crystal  symmetry  case  theory  result
SnSi7  Amm2  on the lattice of GeSi7  PET-OMat-S (machine-learned potential)  Voigt–Reuss–Hill shear modulus 49.56 GPa; E_Hill 127.4 GPa; ν (Hill average) 0.285; longitudinal sound velocity v_l (polycrystalline) 7.236 km s⁻¹; isotropic aggregate V_S 3.966 km s⁻¹; Debye temperature derived from elastic moduli 478.9 K
MoN  P63/mmc  -  revPBE  total DOS at the Fermi energy 0.388 states/eV per atom